Formula, Case, Method, Remark, Result
F-terminated Si(111) (one F per top Si atom) with 3.5 F per nm² additionally adsorbed, 1.15 nm² cell, r2SCAN+rVV10, "a rebuilt layer, which a real surface needn't reach", "average Bader charge before modification on lifted surface Si bonded to 1 added F 0.88 e; mean Bader charge after the modification, lifted surface Si bonded to 1 F of the added atoms 2.44 e"
initially clean GaAs(110) after adsorption of 4.4 O atoms per nm², 1.35 nm² cell, r2SCAN+rVV10, "a rebuilt layer, which a real surface needn't reach", "average Bader charge before modification on lifted surface As bonded to 2 added O -0.63 e; mean Bader charge after the modification, lifted surface As bonded to 2 O of the added atoms 1.56 e"
"initially bare rutile SnO2(110), after adsorbing 0.8 HBr per nm²", 1.29 nm² cell, r2SCAN+rVV10, sensitive to the slab's thickness, "mean QTAIM (Bader) atomic charge in the starting surface, surface O subsequently bonded to 1 added H -1.22 e; mean net atomic charge (Bader) after modification, surface O with 1 added H neighbors -1.27 e; mean d(O–Sn) of intact back bonds, pre-modification, surface O receiving 1 added H 1.978 Å; post-modification average O–Sn back-bond distance (unbroken bonds) at surface O sites with 1 added H 2.111 Å"
H-terminated Ge(111) (one H per top Ge atom) with 1.6 H per nm² additionally adsorbed, 1.25 nm² cell, r2SCAN+rVV10, "a rebuilt layer, which a real surface needn't reach", "mean QTAIM (Bader) atomic charge in the starting surface, surface Ge subsequently bonded to 1 added H 0.00 e; mean net atomic charge (Bader) after modification, surface Ge with 1 added H neighbors 0.31 e; initial mean bond distance to back-bonded Ge neighbours, intact bonds, for surface Ge that takes up 1 added H 2.444 Å; dbb(Ge–Ge), mean over intact back bonds, after modification, surface Ge bonded to 1 added H 2.452 Å"
"TiO₂-terminated tetragonal SrTiO₃(001), initially clean, with 2.5 HBr nm⁻² adsorbed", 1.21 nm² cell, r2SCAN+rVV10, "a rebuilt layer, which a real surface needn't reach", "mean QTAIM (Bader) atomic charge in the starting surface, surface O subsequently bonded to 1 added H -1.25 e; mean net atomic charge (Bader) after modification, surface O with 1 added H neighbors -1.29 e; mean length of the intact back bonds to Sr, Ti before the modification (surface O bonded to 1 H of the added atoms) 2.311 Å; mean length of the intact back bonds to Sr, Ti after the modification (surface O bonded to 1 H of the added atoms) 2.533 Å"
"CoSi₂(111) with an Si-Co-Si surface trilayer, originally bare, with an adsorbed N density of 8.2 atoms nm⁻²", 1.10 nm² cell, r2SCAN+rVV10, "a rebuilt layer, which a real surface needn't reach", "average Bader charge before modification on lifted surface Si bonded to 1 added N 0.57 e; mean Bader charge after the modification, lifted surface Si bonded to 1 N of the added atoms 1.03 e; mean d(Si–Co) of intact back bonds before modification (lifted surface Si bearing 1 added N) 2.306 Å; avg. Si–Co backbond length, post-modification (intact bonds only, raised surface Si with 1 added N attached) 2.726 Å"
GaN(0001) after 7.6 HF per nm² adsorb on a surface having three Ga–NH₂ and one Ga–NH₃ per four top-layer Ga atoms, 1.05 nm² cell, r2SCAN+rVV10, the polar slab has an unscreened field, "average Bader charge before modification on lifted surface N bonded to 1 added H -1.31 e; mean Bader charge after the modification, lifted surface N bonded to 1 H of the added atoms -1.14 e"